compound & symmetry & method & magnetic moment per atom [μ_B/atom] \\
\hline
tricalcium uranate (Ca3UO6) & #148 & r2SCAN meta-GGA & 0.0 \\
BiMnBaF & #129 & r2SCAN meta-GGA & 0.0 \\